Calculated properties

- Y3Sb2S (P-3m1), (10-10) surface, 3.6 Å film: DFT (r2SCAN) E_surf 1.33 J m-2
- NiSn6Bi (C2/m, monoclinic), (110) face, 3.4-Å-thick slab: hybrid DFT (HSE06) (remark: doubtful: it includes the strain energy of another functional's geometry) E_surf 0.61 J m-2
- K2Pb2Ge2O7 (P-3, trigonal), (10-10) face, 10.0-Å-thick slab: hybrid DFT (HSE06) E_surf 0.60 J m-2
- Cu2CdSiSe3Te (Cm, monoclinic), (010) face, 12.3-Å-thick slab: DFT (PBEsol) E_surf 0.51 J m-2
- FePt2 (P-62m, hexagonal), (10-10) face, 6.4-Å-thick slab: r2SCAN+rVV10 (remark: doubtful: it includes the strain energy of another functional's geometry) E_surf 2.23 J m-2
- BaYAg2 (P4/mmm), (110) surface, 5.3 Å film: DFT (LDA) (remark: doubtful: it includes the strain energy of another functional's geometry) E_surf 0.92 J m-2
- GaAlBAs3 (Imm2, orthorhombic), (010) face, 11.3-Å-thick slab: hybrid DFT (HSE06) E_surf 0.70 J m-2
- TaPt (Pmma), (001) surface, 5.0 Å film: DFT (r2SCAN) E_surf 2.41 J m-2
- Hf2ZrNbN4 (P-6m2, hexagonal), (11-20) face, 4.6-Å-thick slab: DFT (PBEsol) E_surf 2.69 J m-2
- Ba8Mg (I4/mmm), (100) surface, 14.2 Å film: DFT (r2SCAN) E_surf 0.32 J m-2
- Ti2Co (I4/mcm), (100) surface, 11.6 Å film: MEAM (force field) E_surf 2.36 J m-2
- BaY3Ru (P6_3/mmc, hexagonal), (10-10) face, 20.2-Å-thick slab: hybrid DFT (HSE06) (remark: doubtful: it includes the strain energy of another functional's geometry) E_surf 0.54 J m-2
- Ti5Se4 (I4/m, tetragonal), (110) face, 6.8-Å-thick slab: PET-OMAD-S (machine-learned potential) E_surf 0.65 J m-2
- Cu2NiAsS4 (I-42m, tetragonal), (100) face, 5.2-Å-thick slab: HISS (remark: doubtful: it includes the strain energy of another functional's geometry) E_surf 0.30 J m-2
- Au5Ag (P-62m, hexagonal), (10-10) face, 17.2-Å-thick slab: r2SCAN+SOC (remark: doubtful: it includes the strain energy of another functional's geometry) E_surf 1.12 J m-2
- SrSnTeO6 (P312, trigonal), (11-20) face, 5.3-Å-thick slab: rVV10 (remark: doubtful: it includes the strain energy of another functional's geometry) E_surf 1.18 J m-2